Computed values

AlRh$_8$ (110) surface (I4/mmm, No. 139), film 22.7 angstroms in thickness | r2SCAN+D3(BJ) (remark: doubtful: it includes the strain energy of another functional's geometry) | E$_{surf}$ 2.9 J/m^2
ScTiAl6 (P4/mmm), Cd substituting for Al (next to 8 Al, 2 Sc and 2 Ti), 1 in 24 | r2SCAN | lattice parameter along the a axis 4.033 Å | lattice parameter c 8.068 Å | average distance from the dopant site to its 12 nearest neighbors 2.884 Å | volumetric strain based on volume per atom 0.982 %
Au$_3$Y$_4$Zn (110) surface (P4/mmm, No. 123), film 10.1 angstroms in thickness | PBEsol | E$_{surf}$ 1.1 J/m^2
As$_{10}$Te$_3$ (R$\bar{3}$m, No. 166), neutral antisite arsenic on the tellurium sublattice (As$_{Te}$) (3-fold site), supercell of 52 atoms | LDA | density of states within about 0.4 eV of the Fermi energy 0.188 states/eV per atom
Ru$_5$V$_3$ (100) surface (Pbam, No. 55), film 7.8 angstroms in thickness | vdW-DF-C09 | calculated band-gap energy 0.0 eV
Ca4Cu2S5O (C2/m) | r2SCAN | mean nearest-neighbour distance of O 2.001 Å | mean nearest-neighbour distance of S 2.276 Å
Br$_6$Cs$_2$Ta (0001) surface (P$\bar{3}$m1, No. 164), film 6.3 angstroms in thickness | HSE06 | calculated band-gap energy 0.0 eV
Ni2GaSi (P4/mmm), (110) surface, 3.9 Å film | MS-PBEl (remark: doubtful: it includes the strain energy of another functional's geometry) | E$_{surf}$ 1.2 J/m^2
germanium oxide, (001) film, thickness ≈ 10 Å, S substituted for the outermost O | PBEsol | electron affinity (EA) 5.0 eV
BaCl$_4$Sr (R$\bar{3}$m, No. 166), chlorine-site oxygen (O$_{Cl}$) (10-fold site), 1 out of 16 | LC-ωPBE (remark: doubtful) | calculated widest DOS gap near the Fermi level E$_F$ 9.702 eV
Br$_2$ClIn (C2, No. 5), sheet, number of layers: 3 | HSE06+D3 | ionization energy 8.3 eV
KLuO$_2$ (11$\bar{2}$0) surface (R$\bar{3}$m, No. 166), film 10.1 angstroms in thickness | r2SCAN+D3(BJ)-ATM | electron affinity (EA) 1.1 eV
BaO$_6$PbZr$_2$ (Cm, No. 8) | r2SCAN | lattice parameter along the a axis 5.979 Å | length of lattice vector b 5.912 Å | lattice parameter c 8.366 Å
Pd$_3$Pt$_2$Zn$_2$, (100) film, ca. 13 Å thick, in the ordered crystal's own setting, outermost Pd sites occupied by Cu | PBEsol | vacuum work function 4.8 eV
Fe8Co (I4/mmm) | PBEsol | lattice parameter along the a axis 8.385 Å | lattice parameter c 2.800 Å | density 8.531 g/cc | nearest-neighbor distance averaged over all atoms 2.417 Å | average bond length from Fe to its 8 closest atoms 2.423 Å
As$_5$In$_6$N (P3m1, No. 156), neutral antisite arsenic on the indium sublattice (As$_{In}$) (site 6 of 6), pure-element reservoirs, 36-atom supercell | PET-OMAD-S (machine-learned potential) | formation energy E$_f$ 1.4 eV